When the recoil ejection of As from the surface of (110) face of In0.5Ga0.5As with no adsorbed species (kick along the outward normal to the As atom, which has 2 As-In and 1 As-Ga bonds to the surface and is outermost, 1.46 nm² cell at 0 K) is calculated with DFT (r2SCAN), the mean length of its As-In bonds to the surface (before the kick) is 2.63 Å, the length of its As-Ga bond to the surface (before the kick) is 2.43 Å, the Bader charge of the kicked As (before the kick) is -0.64 e, the mean Bader charge of the Ga bonded to it (before the kick) is 0.64 e and the mean Bader charge of the In bonded to it (before the kick) is 0.74 e.